First-principles data

Crystal  Space group  Method  Formation energy per atom [eV per atom]
BaSr2CaPd  P4/mmm  MACE-MPA-0 (machine-learned potential)  -0.28